Computed values

crystal, symmetry, case, functional, result
Cu3AuB4Se8, P-4, -, HSE06, computed band-gap energy (incl. SOC) 2.41 eV
ordered K0.5Na0.5AlSe2, C2, -, r2SCAN+rVV10, computed lowest direct bandgap 3.26 eV
InSnTe (indium tin telluride), R-3m, -, HSE06, computed lowest direct bandgap 0.33 eV
Th4SbTe3, Pm-3m, "wavelength: 800, thickness: 10", PBEsol, lowest of the three principal plasma energies 4.90 eV; intermediate principal plasma energy normalized to the largest 1; reflectivity R(λ = 800 nm) 69 %; plasmonic figure of merit −ε′/ε″ at 800 nm 1.24; CIE 1976 lightness (L*) 61; redness (a*) 7
intermetallic Mg2TiRu2, I4/mmm, "wavelength: 633, thickness: 10", PBEsol, average 400–700 nm optical absorption per particle volume for a small spherical nanoparticle in water 13.2 μm² per μm³; average 700–1350 nm optical absorption per particle volume for a small spherical nanoparticle in water 6.2 μm² per μm³; imaginary part of the interband dielectric function averaged over 800–2500 nm 38.0
YPtSi (yttrium platinum silicide), Pnma, -, r2SCAN, cell volume per atom 19 A^3/atom
weberite Pb2Sb2O7, Ima2, -, r2SCAN, formation enthalpy -1.5 eV atom⁻¹
ordered K0.5Na0.5IO3, P2_1, -, r2SCAN, formation enthalpy -1.0 eV atom⁻¹